Simulation summary

Crystal; Symmetry; Theory; Remark; Energy of mixing from CaHgP and CaHgAs in the P-62m structure [meV/atom]
Ca₃Hg₃AsP₂; P6̄2m; PBE+D3(BJ); doubtful: it includes the strain energy of another functional's geometry; 1.515